| Compound | System | Theory | Remark | Result |
|---|---|---|---|---|
| the reaction Ir(cyclo[CCHCHCHCH])* → Ir* + cyclo[CCHCHCHCH]* on Si-terminated IrSi(011) (axes b < a < c) | - | rev-vdW-DF2 | this method puts whole depositions too far uphill | ΔE of reaction with adsorbates at infinite separation 1.16 eV |
| bare Co(0001) | reaction MoF6 → MoF5* + F*, 0.84 nm² cell | r²SCAN+rVV10 | not checked against measurements; other bonds change too | ΔE_r for forming the adsorbed products from the non-interacting reactants, with the surface annealed -2.36 eV |
| the reaction Ru(PF3)5* → Ru(PF3)4* + PF3* on Ru(0001) precovered with 7.5 O per nm² | 1.59 nm² cell | optB88-vdW//rev-vdW-DF2 | this method puts whole depositions too far uphill; an adsorbed state may be short-lived | ΔE of reaction with adsorbates at infinite separation -1.07 eV |
| the reaction Ni(CH2CHCH2)(Cp)* → Ni(CH2CHCH2)* + (Cp)* on Ni/Si-terminated NiSi(111) | - | r²SCAN+rVV10//rev-vdW-DF2 | this method puts whole depositions too far uphill | ΔE of reaction with adsorbates at infinite separation -2.57 eV |